Calculated properties

With transition-state theory on optB88-vdW//r2SCAN+rVV10, we obtain for the reaction O-H* + MoCl5 → O-MoCl4* + HCl at a full inhibitor layer of 3-hexyne (bound by hexyne + H* → C6H11*; 2.7 per nm²) on amorphous TiO2 surface bearing 4.1 OH groups per nm² (surface cell area 1.46 nm², p = 10 Pa) (remark: not checked against measurements; from a constrained structure, not a true saddle; one patch of a glass that a learned potential made; with estimated vibrations) an Arrhenius activation energy of the reaction from the adsorbed state at 400 °C of 0.86 eV, a log10[k(400 °C)/s⁻¹] for the adsorbed precursor state reacting of 6.7 and a base-10 logarithm of the reactive sticking coefficient, 400 °C of -5.0.

Calculations on the reaction O-H* + HfCp2Cl2 → O-Hf(C5H5)2Cl* + HCl (HfCp2Cl2 = dichlorobis(cyclopentadienyl)hafnium) at a full inhibitor layer of bis(dimethylamino)dimethylsilane (bound by SiMe2(NMe2)2 + H* → SiC4H12N* + C2H7N; 1.7 per nm²) on amorphous HfO2 surface bearing 6.7 OH groups per nm² (surface cell area 1.19 nm², p = 10 Pa) with transition-state theory on r2SCAN+rVV10 (remark: not checked against measurements; from a constrained structure, not a true saddle; one patch of a glass that a learned potential made; with estimated vibrations) yield an Arrhenius activation energy of the reaction from the adsorbed state at 250 °C of 1.30 eV, a log10 of the frequency factor for reaction of the adsorbed molecule in s⁻¹ at 250 °C of 13.4, a log10[k(250 °C)/s⁻¹] for the adsorbed precursor state reacting of 0.9 and a base-10 logarithm of the reactive sticking coefficient, 250 °C of -13.7.

With transition-state theory on r2SCAN+rVV10, we obtain for the reaction Si-H* + MoO2Cl2 → Si-MoO2Cl* + HCl on (110)-oriented silicon terminated with one hydrogen per topmost surface atom (surface cell area 1.25 nm², p = 10 Pa) (remark: this method missed its lab check on sticking probabilities; a higher saddle may lie on the way; a spin crossing wasn't calculated; from a constrained structure, not a true saddle; with estimated vibrations) an Arrhenius activation energy of the reaction from the adsorbed state at 250 °C of 0.87 eV, a log10 of the frequency factor for reaction of the adsorbed molecule in s⁻¹ at 250 °C of 11.8, a log10[k(250 °C)/s⁻¹] for the adsorbed precursor state reacting of 3.4 and a base-10 logarithm of the reactive sticking coefficient, 250 °C of -10.6.

Calculations on the reaction RuO4 → RuO3* + O* at a full inhibitor layer of hexafluoroacetylacetone (enol) (bound by Hhfac → C5HO2F6* + ½ H2; 2.7 per nm²), less one molecule per cell, on clean Cu(111) (surface cell area 1.48 nm², p = 10 Pa) with transition-state theory on r2SCAN+rVV10 (remark: not checked against measurements; an unconfirmed saddle; the inhibitors move aside, over an unknown barrier; with estimated vibrations) yield an Arrhenius activation energy of the reaction from the adsorbed state at 250 °C of 0.74 eV, a log10 of the frequency factor for reaction of the adsorbed molecule in s⁻¹ at 250 °C of 13.2, a log10[k(250 °C)/s⁻¹] for the adsorbed precursor state reacting of 6.1, a log10 of the back-reaction rate constant in s⁻¹ at 250 °C of 10.6 and a log10 of the gross forward rate per site in s⁻¹ at 250 °C, not corrected for the reverse reaction of 4.2.

With transition-state theory on optB88-vdW//r2SCAN+rVV10, we obtain for the reaction [C4H9O3P]H* + HfCp2Me2 → [C4H9O3P]Hf(C5H5)2Me* + CH4 (HfCp2Me2 = bis(cyclopentadienyl)dimethylhafnium) at a full inhibitor layer of butylphosphonic acid (bound by BuPO3H2 → PC4H10O3* + ½ H2; 5.4 per nm²), less one molecule per cell, on bare W(110) (1.48 nm² cell, gas at 10 Pa) (remark: not checked against measurements; its electronic state is in doubt; the reference layer relaxed to a lower form; with estimated vibrations) an Arrhenius activation energy of the reaction from the adsorbed state at 250 °C of 1.61 eV and a log10[k(250 °C)/s⁻¹] for the adsorbed precursor state reacting of -5.5.

With transition-state theory on HSE06-D3(BJ)//r2SCAN+rVV10, we obtain for the reaction [C6H6N]* + Ru(tmm)(CO)3 → [C6H6N]Ru(tmm)(CO)2* + CO (Ru(tmm)(CO)3 = tricarbonyl(trimethylenemethane)ruthenium) at a full inhibitor layer of aniline (bound by aniline + OH* → C6H6N* + H2O; 2.3 per nm²) on hydroxylated m-ZrO2(-111), bridging OH coverage 4.5 nm⁻² (surface cell area 1.33 nm², p = 10 Pa) (remark: not checked against measurements; an unconfirmed saddle; with estimated vibrations) an Arrhenius activation energy of the reaction from the adsorbed state at 250 °C of 2.01 eV, a log10[k(250 °C)/s⁻¹] for the adsorbed precursor state reacting of -6.3, a log10 of the back-reaction rate constant in s⁻¹ at 250 °C of 8.4 and a base-10 logarithm of the reactive sticking coefficient, 250 °C of -15.3.

With transition-state theory on optB88-vdW//r2SCAN+rVV10, we obtain for the reaction Si-H* + SiMe3(NMe2) → Si-NMe2* + SiHMe3 (SiMe3(NMe2) = (dimethylamino)trimethylsilane) on α-cristobalite SiO2(101) with 4.9 Si-H per nm² (1.63 nm² cell, gas at 10 Pa) (remark: r2SCAN+rVV10 missed its lab check on sticking probabilities) an Arrhenius activation energy of the reaction from the adsorbed state at 250 °C of 1.52 eV, a log10[k(250 °C)/s⁻¹] for the adsorbed precursor state reacting of -4.6, a log10 of the back-reaction rate constant in s⁻¹ at 250 °C of -7.1 and a base-10 logarithm of the reactive sticking coefficient, 250 °C of -17.0.

With transition-state theory on ωB97M-V//r2SCAN+rVV10, we obtain for the reaction OH* + EtOH → OEt* + H2O (EtOH = ethanol) on β-Si3N4(0001) with mixed OH/NH termination (6.0 and 6.0 groups per nm², respectively) (surface cell area 1.50 nm², p = 10 Pa) (remark: r2SCAN+rVV10 missed its lab check on sticking probabilities; the slab has a lower form) an Arrhenius activation energy of the reaction from the adsorbed state at 250 °C of 2.19 eV, a log10[k(250 °C)/s⁻¹] for the adsorbed precursor state reacting of -9.1, a log10 of the back-reaction rate constant in s⁻¹ at 250 °C of -7.5 and a base-10 logarithm of the reactive sticking coefficient, 250 °C of -19.5.

With transition-state theory on r2SCAN+rVV10, we obtain for the reaction Mo(cht)(CO)3 → Mo(cht)(CO)2* + CO (Mo(cht)(CO)3 = tricarbonyl(cycloheptatriene)molybdenum) on amorphous MoO3 with 4.1 OH per nm² (a model of molybdenum's native oxide) (1.46 nm² cell, gas at 10 Pa) (remark: this method missed its lab check on sticking probabilities; an electron probably moves on adsorption; an upper limit; from a constrained structure, not a true saddle; one patch of a glass that a learned potential made; with estimated vibrations) an Arrhenius activation energy of the reaction from the adsorbed state at 250 °C of 0.49 eV, a log10 of the frequency factor for reaction of the adsorbed molecule in s⁻¹ at 250 °C of 12.0 and a log10[k(250 °C)/s⁻¹] for the adsorbed precursor state reacting of 7.2.

With transition-state theory on optB88-vdW//r2SCAN+rVV10, we obtain for the reaction MoOCl4 → MoOCl3* + Cl* on bare NiSi(010), in the setting Pnma, whose b is the shortest axis (1.13 nm² cell, gas at 10 Pa) (remark: r2SCAN+rVV10 missed its lab check on sticking probabilities; a structure isn't fully relaxed; the path was followed in a higher electronic state; the slab has a lower form) an Arrhenius activation energy of the reaction from the adsorbed state at 250 °C of 0.08 eV, a log10[k(250 °C)/s⁻¹] for the adsorbed precursor state reacting of 11.5, a log10 of the back-reaction rate constant in s⁻¹ at 250 °C of 6.7 and a log10 of the gross forward rate per site in s⁻¹ at 250 °C, not corrected for the reverse reaction of 4.2.

Calculations on the reaction [C4H4N]* + Ru(tmm)(CO)3 → [C4H4N]Ru(tmm)(CO)2* + CO (Ru(tmm)(CO)3 = tricarbonyl(trimethylenemethane)ruthenium) at a full inhibitor layer of pyrrole (bound by pyrrole → C4H4N* + ½ H2; 3.9 per nm²) on clean TiN(100) surface (surface cell area 1.78 nm², p = 10 Pa) with transition-state theory on optB88-vdW//r2SCAN+rVV10 (remark: not checked against measurements; a higher saddle may lie on the way; from a constrained structure, not a true saddle; with estimated vibrations) yield an Arrhenius activation energy of the reaction from the adsorbed state at 250 °C of 2.57 eV, a log10[k(250 °C)/s⁻¹] for the adsorbed precursor state reacting of -11.7 and a base-10 logarithm of the reactive sticking coefficient, 250 °C of -20.3.

Calculations on the reaction [C2H5O]* + Ru(EtCp)2 → EtCp* + [C2H5O]Ru(EtCp) (Ru(EtCp)2 = bis(ethylcyclopentadienyl)ruthenium) at a full inhibitor layer of ethanol (bound by EtOH + OH* → C2H5O* + H2O; 4.7 per nm²) on amorphous Ta2O5 surface bearing 4.7 OH groups per nm² (surface cell area 1.27 nm², p = 10 Pa) with transition-state theory on rev-vdW-DF2//r2SCAN+rVV10 (remark: not checked against measurements; from a constrained structure, not a true saddle; one patch of a glass that a learned potential made; the products lie above the transition state; the slab has a lower form; with estimated vibrations) yield an Arrhenius activation energy of the reaction from the adsorbed state at 250 °C of 2.90 eV, a log10[k(250 °C)/s⁻¹] for the adsorbed precursor state reacting of -15.9 and a base-10 logarithm of the reactive sticking coefficient, 250 °C of -29.9.

With transition-state theory on rev-vdW-DF2//r2SCAN+rVV10, we obtain for the reaction BuPO3H2 → O2P(OH)Bu* + H* (by O-H scission; BuPO3H2 = butylphosphonic acid) on bare C54-TiSi2(001) slab (surface cell area 1.57 nm², p = 10 Pa) (remark: this method missed its lab check on sticking probabilities; the slab has a lower form) an Arrhenius activation energy of the reaction from the adsorbed state at 250 °C of 0.42 eV, a log10[k(250 °C)/s⁻¹] for the adsorbed precursor state reacting of 9.6 and a base-10 logarithm of the reactive sticking coefficient, 250 °C of 0.0.

With transition-state theory on rev-vdW-DF2//r2SCAN+rVV10, we obtain for the reaction MoCl5 → MoCl4* + Cl* at a full inhibitor layer of pivalic acid (bound by tBuCOOH → C5H9O* + O* + ½ H2; 2.6 per nm²) on clean Mo(110) (surface cell area 1.54 nm², p = 10 Pa) (remark: not checked against measurements; from a constrained structure, not a true saddle; the adsorbed precursor is ionized, so this holds only at about one per cell; the inhibitors move aside, over an unknown barrier; the top may be a constrained point on the way into the layer; with estimated vibrations) an Arrhenius activation energy of the reaction from the adsorbed state at 400 °C of 0.32 eV, a log10[k(400 °C)/s⁻¹] for the adsorbed precursor state reacting of 9.8 and a log10 of the gross forward rate per site in s⁻¹ at 400 °C, not corrected for the reverse reaction of 2.0.

Calculations on the reaction Hf(NMe2)4 → Hf(NMe2)3* + NMe2* (Hf(NMe2)4 = tetrakis(dimethylamido)hafnium) at a full inhibitor layer of aniline (bound by aniline → C6H6N* + ½ H2; 2.0 per nm²), less one molecule per cell, on clean Co(0001) (surface cell area 1.47 nm², p = 10 Pa) with transition-state theory on optB88-vdW//r2SCAN+rVV10 (remark: not checked against measurements; from a constrained structure, not a true saddle; the top may be a constrained point on the way into the layer; with estimated vibrations) yield an Arrhenius activation energy of the reaction from the adsorbed state at 250 °C of 0.12 eV, a log10[k(250 °C)/s⁻¹] for the adsorbed precursor state reacting of 10.9, a log10 of the back-reaction rate constant in s⁻¹ at 250 °C of 9.3 and a log10 of the gross forward rate per site in s⁻¹ at 250 °C, not corrected for the reverse reaction of 4.1.

With transition-state theory on rev-vdW-DF2//r2SCAN+rVV10, we obtain for the reaction MoCp2H2 → MoH(C5H5)2* + H* (MoCp2H2 = bis(cyclopentadienyl)dihydridomolybdenum) on Cu2O(100) with a bridging OH density of 5.6 nm⁻², as a model of the native oxide on Cu (surface cell area 1.43 nm², p = 10 Pa) (remark: this method missed its lab check on sticking probabilities; a lower path may exist) an Arrhenius activation energy of the reaction from the adsorbed state at 250 °C of 1.65 eV, a log10[k(250 °C)/s⁻¹] for the adsorbed precursor state reacting of -3.5, a log10 of the back-reaction rate constant in s⁻¹ at 250 °C of -1.3 and a log10 of the gross forward rate per site in s⁻¹ at 250 °C, not corrected for the reverse reaction of -9.2.

Calculations on the reaction O-H* + AlMe2(OiPr) → O-AlMe(OiPr)* + CH4 (AlMe2(OiPr) = isopropoxodimethylaluminium) at a full inhibitor layer of acetylacetone (enol) (bound by Hacac + OH* → C5H7O2* + H2O; 3.6 per nm²) on amorphous Al2O3 surface bearing 7.2 OH groups per nm² (surface cell area 1.11 nm², p = 10 Pa) with transition-state theory on r2SCAN+rVV10 (remark: not checked against measurements; one patch of a glass that a learned potential made; the slab has a lower form; with estimated vibrations) yield an Arrhenius activation energy of the reaction from the adsorbed state at 250 °C of 1.66 eV, a log10 of the frequency factor for reaction of the adsorbed molecule in s⁻¹ at 250 °C of 13.1, a log10[k(250 °C)/s⁻¹] for the adsorbed precursor state reacting of -3.0, a log10 of the back-reaction rate constant in s⁻¹ at 250 °C of -5.4 and a base-10 logarithm of the reactive sticking coefficient, 250 °C of -9.2.

Calculations on the reaction [C2H5O]* + Ru(PhEt)(Et-chd) → [C2H5O]Ru(PhEt)* + Et-chd (Ru(PhEt)(Et-chd) = (1-ethyl-1,4-cyclohexadiene)(ethylbenzene)ruthenium) at a full inhibitor layer of ethanol (bound by EtOH → C2H5O* + ½ H2; 5.7 per nm²), less one molecule per cell, on bare Ru(0001) (1.57 nm² cell, gas at 10 Pa) with transition-state theory on rev-vdW-DF2//r2SCAN+rVV10 (remark: not checked against measurements; from a constrained structure, not a true saddle; the true top may be higher; with estimated vibrations) yield an Arrhenius activation energy of the reaction from the adsorbed state at 250 °C of 3.16 eV, a log10[k(250 °C)/s⁻¹] for the adsorbed precursor state reacting of -16.8 and a base-10 logarithm of the reactive sticking coefficient, 250 °C of -31.7.

Calculations on the reaction [C2H4O]H* + MoO2Cl2 → [C2H4O]MoO2Cl* + HCl at a full inhibitor layer of ethanol (bound by EtOH → C2H5O* + ½ H2; 4.2 per nm²), less one molecule per cell, on clean Pt(111) (surface cell area 1.67 nm², p = 10 Pa) with transition-state theory on r2SCAN+rVV10 (remark: not checked against measurements; a higher saddle may lie on the way; a lower path may exist; an unconfirmed saddle; with estimated vibrations) yield an Arrhenius activation energy of the reaction from the adsorbed state at 400 °C of 1.15 eV, a log10 of the frequency factor for reaction of the adsorbed molecule in s⁻¹ at 400 °C of 13.2, a log10[k(400 °C)/s⁻¹] for the adsorbed precursor state reacting of 4.6, a log10 of the back-reaction rate constant in s⁻¹ at 400 °C of 10.1 and a base-10 logarithm of the reactive sticking coefficient, 400 °C of -4.9.